## Zr3Ni2Si3Ge in Cm
r2SCAN+rVV10 results
DOS within ~0.2 eV of E_F: 0.349 states/eV per atom